Simulation summary

## Sr3As2 (strontium arsenide) [Pnma], 600 K
r2SCAN+rVV10 results
lattice thermal conductivity along the a axis: 0.82 W/(m K)
phonon thermal conductivity along b: 1.1 W/(m K)
κ_L along c: 0.67 W/(m K)

## ordered Hg0.75Cd0.25Se [Pmn21], electrons as charge carriers
HSE06 with spin–orbit coupling results
thermopower at room temperature for a doping level of 1e+18 cm⁻³: -98 μV K⁻¹
thermopower at room temperature for a doping level of 1e+19 cm⁻³: -37 μV K⁻¹

## Mg3PN [P4/mbm]
r²SCAN results
E_above_hull: 0.0 meV atom⁻¹
crystal binding energy relative to isolated atoms: 3.55 eV per atom
volumetric mass density: 2.73 g/cm^3

## Zn7P10 [Fdd2], holes
HSE06 with spin–orbit coupling results
thermopower at 600 K for a doping level of 1e+18 cm⁻³: 676 μV K⁻¹
thermopower at 600 K for a doping level of 1e+19 cm⁻³: 478 μV K⁻¹
thermopower at 600 K for a doping level of 1e+20 cm⁻³: 285 μV K⁻¹
thermopower at 600 K for a doping level of 1e+21 cm⁻³: 121 μV K⁻¹

## Cu3TaTe2Se2 [Cmm2]
r²SCAN results
powder SHG coefficient: 18.3 pm/V
largest second-harmonic generation d coefficient for all-parallel polarisations: 28.5 pm/V
nonlinear optical Miller delta δ_M: 0.057 pm/V

## CdInSbSe [R3m], 600 K
r2SCAN+rVV10 results
lattice thermal conductivity: 2.5 W/(m K)
lattice contribution to thermal conductivity in the isotopically pure limit: 2.5 W/(m K)
κ_lat (grain size 100 nm): 1.6 W/(m K)
phonon thermal diffusivity: 1.9 mm²/s
C_V: 1.30 MJ/(m³ K)
heat-capacity-weighted anharmonic phonon linewidth as a percentage of frequency: 5.6

## garnet-type Na1.5Li1.5FeF6
r2SCAN+U and HSE06 results
frequency of the highest polar LO mode: 630 1/cm

## Li2MnF6 (lithium hexafluoromanganate(IV)) [P-3m1]
r2SCAN+U results
r.m.s. amplitude of thermal vibration of Li along the c-axis at T = 298 K: 0.163 angstrom
root-mean-square displacement of lithium perpendicular to the c axis at 298 K: 0.123 angstrom
r.m.s. amplitude of thermal vibration of Mn along the c-axis at T = 298 K: 0.079 angstrom
root-mean-square displacement of manganese perpendicular to the c axis at 298 K: 0.075 angstrom
r.m.s. amplitude of thermal vibration of F along the c-axis at T = 298 K: 0.103 angstrom
root-mean-square displacement of fluorine perpendicular to the c axis at 298 K: 0.101 angstrom